Crystal  Method  Minimum adsorbate–surface Br–Al distance [Å]  Al-Br bond length of the adsorbed species [Å]  Longest aluminum-carbon bond length in the adsorbate [Å]
Al(CH3)3Br at Al-terminated ZrAl3(110) (D0₂₃ phase)  rev-vdW-DF2  2.59  2.82  1.99